Simulation summary

Q: What does r2SCAN meta-GGA give for AcZrNbO₆ [P3̄1c, #163]?
A: The net magnetic moment is 0.0 μB/atom.

Q: What does r²SCAN+rVV10 give for CdGa₂SiAs₄ [I4̄2m, #121]?
A: The net magnetic moment is 0.0 μB/atom.

Q: What does r2SCAN meta-GGA give for TlSrMg₃V₃O₁₂ [C2/c, #15]?
A: The net magnetic moment is 0.0 μB/atom.

Q: What does r2SCAN meta-GGA give for Ti₃O₂N₂ [Pmmm, #47]?
A: The net magnetic moment is 0.0 μB/atom.

Q: What does vdW-DF3-opt2 give for Li2InGa2Ge2P [P3m1]?
A: The net magnetic moment is 0.0 μB/atom.

Q: What does r2SCAN meta-GGA give for DyGa₂ [P6/mmm, #191] (remark: 4f moments left out)?
A: The net magnetic moment is 0.0 μB/atom.

Task: estimate the r²SCAN+rVV10 result for Cs₂GeCl₂F₂ [Pnma, #62].
Answer: net magnetic moment 0.0 μB/atom

Q: What does r2SCAN meta-GGA give for Sc5As2Te4 [P2/m]?
A: The net magnetic moment is 0.0 μB/atom.

Q: What does r²SCAN+rVV10 give for ordered Hf₀.₅Zr₀.₅Se [P6̄m2, #187]?
A: The net magnetic moment is 0.0 μB/atom.

Task: estimate the r2SCAN meta-GGA result for MgIn₂P₁₂N₂₂ [Pm, #6].
Answer: net magnetic moment 0.0 μB/atom

Q: What does HSE06 hybrid DFT give for Mg3Al2Sb4 [P-3m1]?
A: The net magnetic moment is 0.0 μB/atom.

Task: estimate the HSE06 hybrid DFT result for NaGaI₄ [I4̄, #82].
Answer: net magnetic moment 0.0 μB/atom